Crystal & Symmetry & System & Theory & Remark & Result \\
\hline
Ti-W compound TiW7 & Im-3m, no. 229 & - & r²SCAN & - & pressure coefficient dω/dp of the highest optical phonon 1.7 cm-1/GPa; Grüneisen parameter γ_i of the highest-wavenumber mode 1.56; γ_min for phonon modes with ω ≥ 50 cm-1 1.0; K_0 289 GPa \\
magnesium palladium oxide (Mg6PdO8) & Fm-3m, no. 225 & at 300 K & r²SCAN & - & upper cut-off frequency enclosing 50% of the integrated spectral thermal conductivity κ(ω) 100 1/cm; upper cut-off frequency enclosing 90% of the integrated spectral thermal conductivity κ(ω) 337 1/cm \\
CaZnSi3O8 & P-1 & electrons & r²SCAN with spin–orbit coupling & - & Seebeck coefficient at 900 K and a carrier concentration of 1e+18 cm⁻³ -546 μV/K; Seebeck coefficient at 900 K and a carrier concentration of 1e+19 cm⁻³ -350 μV/K; Seebeck coefficient at 900 K and a carrier concentration of 1e+20 cm⁻³ -166 μV/K \\
pseudo-hollandite TlCr5S8 & - & - & r²SCAN & - & volume per atom 18.5 Å^3/atom \\
CuSb3(PO4)6 & R3, no. 146 & at 600 K & r²SCAN & - & 50% thermal conductivity accumulation frequency at 100 nm grain size 63 1/cm; 90% thermal conductivity accumulation frequency at 100 nm grain size 277 1/cm \\
yttrium scandium indium selenide (Y2ScIn3Se6) & C2/m, no. 12 & n-type carriers & r²SCAN with spin–orbit coupling & The undoped crystal's own electrons and holes change the coefficient by 10 μV/K or more up to 10¹⁸ per cm³ at 600 K and up to 10¹⁹ at 900 K, and the second set's often at heavier doping and lower temperature too. Those values, of which some even have their sign reversed, hang on the gap, and on giving electrons and holes the same relaxation time. r2SCAN usually makes a gap too narrow. HSE06 gives these bands a gap of 0.95 eV & Seebeck coefficient at 300 K and a carrier concentration of 1e+18 cm⁻³ -657 μV/K; Seebeck coefficient at 300 K and a carrier concentration of 1e+19 cm⁻³ -459 μV/K; Seebeck coefficient at 300 K and a carrier concentration of 1e+20 cm⁻³ -263 μV/K; Seebeck coefficient at 300 K and a carrier concentration of 1e+21 cm⁻³ -82 μV/K \\
LaBiO2Se & P21/m, no. 11 & at 300 K & r²SCAN & - & lattice thermal conductivity (κ_l) along [100] 1.5 W/mK; b-direction phonon thermal conductivity k_ph 4.2 W/mK; c-axis lattice thermal conductivity 3.2 W/mK \\
lead zirconium oxide (PbZrO3) & R-3, no. 148 & - & r²SCAN+rVV10 & - & centroid of the Pb-projected phonon DOS 88 1/cm; centroid of the Zr-projected phonon DOS 219 1/cm; centroid of the O-projected phonon DOS 387 1/cm \\
Ta-W compound Ta3W & Immm, no. 71 & - & PBEsol with spin–orbit coupling & - & λ 0.52; percentage of the electron-phonon coupling constant λ from the three lowest branches 36 %; superconducting T_c 1.3 K; anisotropic superconducting transition temperature 1.5 K; Tc (McMillan) 1.5 K; Allen-Dynes superconducting critical temperature 1.5 K \\
magnesium manganese nitride (Mg2MnN3) & Cmc21, no. 36 & - & r²SCAN and HSE06 & - & highest longitudinal piezoelectric constant e 2.67 C m⁻²; effective d_33 along the optimum direction 210 pC/N; highest shear-mode piezoelectric charge coefficient 231 pC/N; absolute value of the hydrostatic piezoelectric charge coefficient 60.4 pC/N; largest longitudinal piezoelectric voltage constant 256 mV m/N; maximum thickness-mode electromechanical coupling coefficient k_t² 33.8 % \\
magnesium iron niobium oxide (Mg2FeNbO6) & R3, no. 146 & at 600 K & r²SCAN+U & - & percentage ratio of third-order to harmonic forces under classical thermal sampling 21; percent of heat-carrying phonon scattering due to four-phonon processes 9; percentage of κ_lat carried by phonon coherences 18 \\
titanium fluoride (TiF4) & C2/c, no. 15 & - & r²SCAN+rVV10 & - & heat capacity per unit mass at constant volume and 298 K 0.795 J/g·K \\